Computed values

In4Ga2P5As [P3m1] by hybrid DFT (HSE06) => electron band mass 0.09 m_0
Ba2Cd2Au4ZnHg [C222] by DFT (r2SCAN) => crystallographic density D_x 10.22 g/cm3, average nearest-neighbour interatomic distance 2.874 Å, cell parameter a 6.443 Å, lattice constant b 12.26 Å, c lattice constant 6.390 Å, average nearest-neighbor distance at the 8-coordinate Hg site 3.088 Å
BaCaAuGa [R3m], on the lattice of BaCaIrGa by TM => density of states within about 0.2 eV of the Fermi energy 0.851 states/eV per atom
KNaPbHgCl6 [R3] by DFT (PBEsol) => static dielectric constant κ 12.9
ZrPd2Zn3 [P4mm], on the lattice of TiPd2Zn3 by mBEEF => density of states within about 0.2 eV of the Fermi energy 0.577 states/eV per atom
Rh2PdSi2 [P4/mbm] by DFT (LDA) => volume per atom 13.0 Å3/atom
Ba3Sc2ZrSO8 [C2/m] by DFT (PBEsol) => volume per atom 15.3 Å3/atom
TiRuNiAl [P4mm] by DFT (PBEsol) => bulk modulus B 199 GPa